Task: estimate the r2SCAN meta-GGA result for the (30$\bar{3}$1) facet of Cu$_7$Ge (P$\bar{6}$m2, no. 187).
Answer: surface energy 1.43 J/m2

Task: estimate the r2SCAN meta-GGA result for the (010) surface of Ag5Au2Al (Pbam).
Answer: surface energy 1.07 J/m2

Task: estimate the r2SCAN meta-GGA result for the (20$\bar{2}$1) facet of ordered Ge$_{0.75}$Si$_{0.25}$O$_2$ (P3$_2$21, no. 154).
Answer: surface energy 1.18 J/m2

Task: estimate the r²SCAN+rVV10 result for the (001) facet of Sb$_3$TeSe$_6$ (P2$_1$/m, no. 11) (remark: perhaps lowered by a distortion).
Answer: surface energy 0.20 J/m2